According to PBEsol, LiTiO2 (R-3m) (on the lattice of LiAlO2) has an avg. NN distance r_NN of 2.004 Å and an average nearest-neighbor distance at the 6-coordinate Ti site of 2.005 Å. At the PBEsol level, rock-salt RbI (Fm-3m) (at 1 GPa) shows a theoretical energy gap of 3.96 eV. Experimentally, RbI (NaCl structure, Fm-3m) at ambient pressure has a band gap of 6.3 eV.